| Compound | Symmetry | System | Functional | Longitudinal elastic constant supplied to AMSET [GPa] |
|---|---|---|---|---|
| YAuTe2 | P-421m | temperature: 600, bands: hse06, carriers: holes, doping: 19 | strained cells' stresses (r2SCAN) | 77 |
| TlScSe2 | R-3m | temperature: 300, bands: hse06, carriers: electrons, doping: 19 | strained cells' stresses (r2SCAN+rVV10) | 91 |